Computed values

SiHCl adsorbed on the Si-terminated Mo$_{5}$Si$_{3}$(110) surface
functional: rev-vdW-DF2
remark: this method missed its lab check
formation energy referenced to gas-phase SiH$_{4}$, HCl and H$_{2}$: -1.79 eV